Simulation summary

PBEsol on HSE06 geometries predicts that In on Hf's site next to N on O's site in monoclinic HfO2 in P21/c (charge -1, spin 1/2, on the O site with 3 Hf at a mean 2.08 Å, about C1 symmetry, nucleus: O with 4 Hf at 2.13 to 2.25 Å, 2.94 Å from the atom with the most spin) (remark: this charge is never the stable one) has an isotropic ¹⁷O hyperfine coupling a of -4.95 MHz, an axial ¹⁷O hyperfine coupling b (A∥ = a + 2b) of -2.86 MHz, a quadrupole coupling eQVzz/h of ¹⁷O of -0.69 MHz and a net spin on the atom (in its Voronoi cell) of 0.018 electrons.